Computed values

DFT (r2SCAN) predicts that zinc metasilicate (ZnSiO3) (C2/m, monoclinic) (uniaxial strain ∥ [010]: +3%) has a lowest optical-branch frequency at the BZ center (negative for an imaginary mode) of 85.26 1/cm. HSE06@PBE predicts that Ge3SiO8 (C2, monoclinic) has a computed bandgap of 5.8 eV. DFT-PBEsol predicts that TiCrN (P3m1, trigonal) (using the TiWN cell parameters) (remark: doubtful) has a product of resistivity and electron mean free path in the ab plane of 13.59 10⁻¹⁶ Ω m² and a product of resistivity and electron mean free path along the c direction of 16.51 10⁻¹⁶ Ω m². DFT-PBEsol predicts that NiPd (R-3m, rhombohedral) (using the NiFe cell parameters) has a mean NN distance of 2.472 Å and a mean Pd-site bond distance (CN = 12) of 2.479 Å.